First-principles data

| Crystal | System | Method | Remark | ΔE relative to the polar Pca2_1 phase [meV per formula unit] |
|---|---|---|---|---|
| Hf0.5Zr0.5O2 in the tetragonal P42/nmc structure with Dy replacing 18.8% of the cations, charge-balanced by vacancies on 4.69% of the O sites | stress-free, one quasi-random Hf13Zr13Dy6O61 cell | HSE06 on r2SCAN+rVV10 geometries | the same calculation in r2SCAN+rVV10 missed its lab check; the polar phase is strongly distorted; a more distorted form of the stress-free polar phase is lower; the tetragonal cell is distorted, and is tetragonal only on average; nearer to cubic than to tetragonal | -69.9 |
| antipolar orthorhombic (Pbca) HfO2 with Al on 12.5% of the cation sites and compensating vacancies on 3.12% of the O sites, with the dopants filling adjacent cation planes in turn, normal to the polar phase's b axis | stress-free, Hf28Al4O62 cell | r2SCAN+rVV10 | not checked against measurements | 4.5 |
| Al-doped antipolar o-HfO2 (Pbca), Al on 6.25% of cation sites, 1.56% compensating and 1.56% uncompensated V_O as fractions of O sites | stress-free, one quasi-random Hf30Al2O62 cell | r2SCAN+rVV10 | not checked against measurements | 12.0 |
| Sb-doped antipolar orthorhombic Pbca Hf0.5Zr0.5O2 with 6.25% Sb on the cation sites and 1.56% charge-compensating O vacancies on the O sites | stress-free, one quasi-random Hf15Zr15Sb2O63 cell | r²SCAN | not checked against measurements | -1.4 |
| In,Ta co-doped antipolar orthorhombic Pbca HfO2 with 3.12% In and 3.12% Ta on the cation sites | stress-free, one quasi-random Hf30InTaO64 cell | r2SCAN+rVV10 | not checked against measurements | -20.0 |
| HfO2, tetragonal, S.G. P42/nmc, 6.25% of cation sites occupied by C | stress-free, one quasi-random Hf30C2O64 cell | r²SCAN | the same calculation in r2SCAN+rVV10 missed its lab check; the tetragonal cell is distorted, and is tetragonal only on average | 23.8 |
| HfO2 in the tetragonal P42/nmc structure with V replacing 6.25% of the cations and N replacing 3.12% of the anions | stress-free, one quasi-random Hf30V2O62N2 cell | r²SCAN | the same calculation in r2SCAN+rVV10 missed its lab check | 37.4 |
| P42/nmc ZrO2 containing 3.12 cation% Al, 3.12 cation% Gd and compensating vacancies on 1.56% of O sites | stress-free, one quasi-random Zr30AlGdO63 cell | LDA | the same calculation in r2SCAN+rVV10 missed its lab check | -26.5 |
| monoclinic ZrO2 (space group P21/c) with 6.25% Ge on the cation sublattice, the dopants stacked plane by plane in adjacent cation planes perpendicular to the c axis of the polar phase | stress-free, Zr30Ge2O64 cell | HSE06 on r2SCAN+rVV10 geometries | not checked against measurements | -55.3 |
| monoclinic (P21/c) Hf0.5Zr0.5O2 with Y on 12.5% of the cation sites and compensating vacancies on 3.12% of the O sites | stress-free, one quasi-random Hf14Zr14Y4O62 cell | HSE06 on r2SCAN+rVV10 geometries | not checked against measurements | -39.8 |
| tetragonal (P42/nmc) Hf0.25Zr0.75O2 with uncompensated O vacancies on 4.69% of the O sites | stress-free, one quasi-random Zr24Hf8O61 cell | r²SCAN | the same calculation in r2SCAN+rVV10 missed its lab check | 31.0 |
| Al-doped antipolar o-ZrO2 (Pbca), Al on 6.25% of cation sites, 1.56% compensating and 3.12% uncompensated V_O as fractions of O sites | stress-free, one quasi-random Zr30Al2O61 cell | r2SCAN+rVV10 | not checked against measurements | 20.4 |
| antipolar Pbca ZrO2 co-doped with 6.25% Ga on the cation sublattice and 3.12% F on the anion sublattice | stress-free, one quasi-random Zr30Ga2O62F2 cell | HSE06 on r2SCAN+rVV10 geometries | not checked against measurements | 12.0 |
| tetragonal (P42/nmc) ZrO2 with Al on 12.5% of the cation sites, Ti on 6.25% of the cation sites and compensating vacancies on 3.12% of the O sites | stress-free, one quasi-random Zr26Al4Ti2O62 cell | LDA | the same calculation in r2SCAN+rVV10 missed its lab check | -56.8 |
| ZrO2 in the tetragonal P42/nmc structure with Fe replacing 18.8% of the cations, charge-balanced by vacancies on 4.69% of the O sites | stress-free, one quasi-random Zr26Fe6O61 cell | r2SCAN+rVV10 | this method missed its lab check; the tetragonal cell is distorted, and is tetragonal only on average; an electronic state is unsure | -36.2 |
| tetragonal (P42/nmc) HfO2 with Dy on 18.8% of the cation sites and compensating vacancies on 4.69% of the O sites | stress-free, one quasi-random Hf26Dy6O61 cell | HSE06 on r2SCAN+rVV10 geometries | the same calculation in r2SCAN+rVV10 missed its lab check; the polar phase is strongly distorted; the tetragonal cell is distorted, and is tetragonal only on average; nearer to cubic than to tetragonal | -51.3 |
| non-polar orthorhombic (Pbcn) Hf0.5Zr0.5O2 with W on 12.5% of the cation sites and compensating vacancies on 6.25% of the cation sites | stress-free, one quasi-random Zr14Hf12W4O64 cell | r2SCAN+rVV10 | not checked against measurements; the polar phase is strongly distorted | -8.3 |
| tin-doped Hf0.5Zr0.5O2, monoclinic P21/c polymorph, 18.8% cation-site doping | stress-free, one quasi-random Hf13Zr13Sn6O64 cell | PBEsol | not checked against measurements | -40.1 |
| P42/nmc Hf0.5Zr0.5O2 containing 12.5 cation% Y, 6.25 cation% Ge and compensating vacancies on 3.12% of O sites | stress-free, one quasi-random Hf13Zr13Y4Ge2O62 cell | r2SCAN+rVV10 | this method missed its lab check | -40.1 |
| monoclinic (P21/c) ZrO2 with Sc on 18.8% of the cation sites and compensating vacancies on 4.69% of the O sites | stress-free, one quasi-random Zr26Sc6O61 cell | PBEsol | not checked against measurements; a more distorted form of the stress-free polar phase is lower | -65.7 |
| tetragonal (P42/nmc) ZrO2 with In on 12.5% of the cation sites and Ta on 12.5% of the cation sites | stress-free, one quasi-random Zr24In4Ta4O64 cell | LDA | the same calculation in r2SCAN+rVV10 missed its lab check | 23.5 |
| nonpolar orthorhombic Pbcn polymorph of HfO2 at an C cation fraction of 3.12% | stress-free, one quasi-random Hf31CO64 cell | PBEsol | not checked against measurements | 90.1 |
| antipolar orthorhombic (Pbca) ZrO2 with Sc on 6.25% of the cation sites and compensating vacancies on 1.56% of the O sites | stress-free, one quasi-random Zr30Sc2O63 cell | r²SCAN | not checked against measurements | -6.6 |
| ZrO2, tetragonal, S.G. P42/nmc, 3.12% of cation sites occupied by Si | stress-free, one quasi-random Zr31SiO64 cell | r²SCAN | the same calculation in r2SCAN+rVV10 missed its lab check | -14.7 |
| monoclinic P21/c Hf0.5Zr0.5O2 with 12.5% cation-site B doping and 3.12% of O sites vacant for charge compensation | stress-free, one quasi-random Hf14Zr14B4O62 cell | LDA | not checked against measurements | -54.7 |
| antipolar orthorhombic (Pbca) Hf0.5Zr0.5O2 with Dy on 12.5% of the cation sites and compensating vacancies on 3.12% of the O sites | stress-free, one quasi-random Hf14Zr14Dy4O62 cell | PBEsol | not checked against measurements | -0.3 |
| monoclinic P21/c ZrO2 with 12.5% cation-site Ga doping and 3.12% of O sites vacant for charge compensation | stress-free, one quasi-random Zr28Ga4O62 cell | PBEsol | not checked against measurements; the polar phase is strongly distorted | -22.7 |
| Ni-doped antipolar orthorhombic Pbca ZrO2 with 9.38% Ni on the cation sites and 4.69% charge-compensating O vacancies on the O sites | stress-free, one quasi-random Zr29Ni3O61 cell | PBEsol | not checked against measurements | -11.4 |
| Lu,Ta co-doped antipolar orthorhombic Pbca HfO2 with 12.5% Lu and 12.5% Ta on the cation sites | stress-free, one quasi-random Hf24Lu4Ta4O64 cell | r²SCAN | not checked against measurements | -14.2 |
| non-polar orthorhombic (Pbcn) HfO2 with Ga on 12.5% of the cation sites and Ta on 12.5% of the cation sites | stress-free, one quasi-random Hf24Ga4Ta4O64 cell | LDA | not checked against measurements | 52.8 |
| orthorhombic Pbca (antipolar) Hf0.5Zr0.5O2 doped with Si at a 6.25% cation-site fraction and made O-deficient by uncompensated vacancies on 3.12% of O sites | stress-free, one quasi-random Hf15Zr15Si2O62 cell | HSE06 on r2SCAN+rVV10 geometries | not checked against measurements; the polar phase is strongly distorted | 35.4 |
| Gd,Ta co-doped antipolar orthorhombic Pbca Hf0.5Zr0.5O2 with 3.12% Gd and 3.12% Ta on the cation sites | stress-free, one quasi-random Hf15Zr15GdTaO64 cell | r2SCAN+rVV10 | not checked against measurements | -17.3 |